According to DFT-HSE06, Ca3MoO6 [C2/m] has a theoretical minimum direct band gap of 3.74 eV and a theoretical Eg^SOC of 3.73 eV.